{"formula": "BaSbSe2F(011) slab", "sg": "P-1", "case": "terminated by Ba over Se", "xc": "r2SCAN+rVV10", "mean in-plane tensile surface stress [N/m]": 0.1}
{"formula": "CaAuSb(10-12) slab", "sg": "P63/mmc", "case": "terminated by AuSb over 2 Ca", "xc": "DFT (r2SCAN)", "mean in-plane tensile surface stress [N/m]": 1.0}
{"formula": "Ca4Ni2Zn3", "sg": "C2/m", "case": "(010) surface, ending in Ca4Ni2Zn3 over Ca4Ni2Zn3", "xc": "DFT (r2SCAN)", "mean in-plane tensile surface stress [N/m]": 0.7}
{"formula": "ZrMnGe(101) slab", "sg": "Pnma", "case": "terminated by ZrGe over Zr", "xc": "DFT (r2SCAN)", "mean in-plane tensile surface stress [N/m]": 1.1}
{"formula": "Ho2Ni2In(001) slab", "sg": "Cmmm", "case": "terminated by a half layer of Ho over Ni2In", "xc": "DFT (r2SCAN)", "mean in-plane tensile surface stress [N/m]": 1.0}
{"formula": "BaNiZrS3(001) slab", "sg": "Cmcm", "case": "terminated by a half layer of BaNiS over S", "xc": "DFT (r2SCAN)", "mean in-plane tensile surface stress [N/m]": 0.1}
{"formula": "C15 NpRu2(100) slab", "case": "terminated by a half layer of Np over 2 Ru", "xc": "DFT (r2SCAN)", "mean in-plane tensile surface stress [N/m]": 2.0}
{"formula": "PtAsP(210) slab", "sg": "P213", "case": "terminated by P over P and 2 Pt", "xc": "DFT (r2SCAN)", "mean in-plane tensile surface stress [N/m]": 0.9}
{"formula": "Y4RhIr2", "sg": "R-3m", "case": "(0001) surface, ending in Y over Ir", "xc": "DFT (r2SCAN)", "mean in-plane tensile surface stress [N/m]": 1.9}
{"formula": "AgSiF5", "sg": "C2/c", "case": "(11-1) surface, ending in Ag over F", "xc": "DFT (r2SCAN)", "mean in-plane tensile surface stress [N/m]": -0.2}
{"formula": "YAg(111) slab", "sg": "Pm-3m", "case": "terminated by a half layer of Ag over Y", "xc": "DFT (r2SCAN)", "mean in-plane tensile surface stress [N/m]": 1.4}
{"formula": "Y4C7(010) slab", "sg": "P21/c", "case": "terminated by Y over Y and C", "xc": "DFT (r2SCAN)", "mean in-plane tensile surface stress [N/m]": -0.6}